[r²SCAN] BaRhO2 (space group Cmcm): total magnetic moment per atom = 0.0 Bohr magnetons per atom